DFT results

InGaZnO4 in the amorphous phase, Ga atom (bonded to 4 O; 3.75 Å from the defect) at an O vacancy (charge +2; the missing O was bonded to 1 In and 3 Zn; nearest metals Zn at 2.2 Å, In at 2.2 Å, Zn at 2.4 Å, Zn at 2.5 Å and Zn at 3.3 Å) by r2SCAN meta-GGA (remark: not checked against measurements; a learned potential made the glass; without the cell's charged background, about 0.2 eV higher per unit of positive charge; with the core hole its sign may differ) => Ga 1s BE shift (initial state only) vs. mean Ga BE of the defect-free film -0.29 eV, change in the atom's initial-state Ga 1s binding energy on introducing the defect -0.25 eV